First-principles data

(101) surface of α-cristobalite SiO2 with 4.9 Q³ silanols/nm², band of the symmetric W-F stretch of F bonded to W (one mode per cell) at the reacting site after the step O-SiMe3* + WF6 → O-WF5* + SiMe3F (earlier: SiMe3(NMe2) binds at O-H and loses NMe2 as HNMe2), in-plane cell area of 1.6 nm²
functional: rev-vdW-DF2
remark: the product may have lower forms
mean length of the bonds involved in the stretch: 1.861 Å

hydroxylated α-Al2O3(0001) with a bridging OH density of 15.3 nm⁻², band of the symmetric Mo-F stretch of F bonded to Mo (one mode per cell) at the reacting site before the step O-H* + (O)2MoF4* → (O)3MoF3* + HF (earlier: MoF6 binds at O-H and loses F as HF, then the grafted group loses F as HF to another O-H), in-plane cell area of 1.4 nm²
functional: r²SCAN+rVV10
mean length of the bonds involved in the stretch: 1.890 Å
Cartesian interatomic force constant along the bond: 17.8 eV/Å²